Computed values

At the r2SCAN+rVV10 level, Ca₂SnSb₄ (P-4m2, no. 115) shows an E_f of -0.58 eV per atom.
According to r²SCAN, Ba₅ZnIn₄ (P4/mmm, no. 123) has an E_f of -0.44 eV per atom.